Calculations on SrAgPoF in P4/nmm with DFT-r2SCAN yield an electron density of states mass of 0.17 m_e, an effective density of conduction states at 300 K of 1.8e+18 per cm³, a distance to the next conduction band of 1.63 eV, a hole mass of 0.53 m_e, a hole density of states mass of 4.0 m_e and an effective density of valence states at 300 K of 2e+20 per cm³.

Calculations on Hg3Te2S in Imm2 with r²SCAN+rVV10 yield a volume of 31 Å³/atom.

Calculations on Ag7SbSe6 in R3 with DFT-r2SCAN yield a resistivity times mean free path along worst axis of 438 ×10⁻¹⁶ Ω m².

With DFT-r2SCAN, we obtain for Pd5CuZn4 in P4/mmm a states at the Fermi level of 0.27 per eV per atom.

Calculations on KCaCrF6 in P-31c with r²SCAN+U yield a mean Bader charge (K) of 0.92 e, a mean Bader charge (Ca) of 1.69 e, a mean Bader charge (Cr) of 2.05 e and a mean Bader charge (F) of -0.78 e.

With DFT-r2SCAN, we obtain for SrCaPd2In4 in Amm2 a mean Bader charge (Sr) of 1.34 e, a mean Bader charge (Ca) of 1.39 e, a mean Bader charge (Pd) of -1.11 e and a mean Bader charge (In) of -0.13 e.

Calculations on Y2UAs3 in I4/mmm with DFT-r2SCAN yield a volume of 25 Å³/atom.

With DFT-r2SCAN, we obtain for Ni4AuIn in F-43m a nearest neighbours (Ni–Ni) of 2.40 Å, a nearest neighbours (Ni–Au) of 2.82 Å and a nearest neighbours (Ni–In) of 2.82 Å.

With DFT-HSE06, we obtain for RaTe2 in C2/c a calculated least direct gap of 1.11 eV, a calculated band gap with spin-orbit coupling of 0.89 eV and a calculated least direct gap with spin-orbit coupling of 0.96 eV.

With DFT-HSE06, we obtain for RbBa2Mn2F11 in I4/mmm a calculated band gap of 3.7 eV.

Calculations on fcc ErH3 with DFT-r2SCAN yield an electrons per atom (filled shells, Er 5d) of 2.1, a band centre from the Fermi level (filled shells, Er 5d) of -5.99 eV, an electrons per atom (filled shells, H 1s) of 1.1 and a band centre from the Fermi level (filled shells, H 1s) of -6.18 eV.

Calculations on Tl3BiSb2Te6 in C2/m with r²SCAN + SOC yield a valence spin splitting of 0.00 meV, a valence spin splitting coefficient α of 0.00 eV Å, a conduction spin splitting of 0.00 meV and a conduction spin splitting coefficient α of 0.00 eV Å.

With DFT-r2SCAN, we obtain for RbTl2In3F12 in R-3m a calculated least direct gap of 4.59 eV and a calculated band gap with spin-orbit coupling of 4.47 eV.

Calculations on HfZrZn17 in R3m with DFT-r2SCAN yield a formation energy of -0.2 eV/atom.

With DFT-r2SCAN, we obtain for Mo3Ir5 in Amm2 a calculated band gap with spin-orbit coupling of 0.00 eV.

With DFT-r2SCAN, we obtain for Sr2NiCuGa2 in Ibam a nearest neighbours (Ni–Ga) of 2.42 Å, a nearest neighbours (Cu–Ga) of 2.51 Å and a nearest neighbours (Sr–Cu) of 3.15 Å.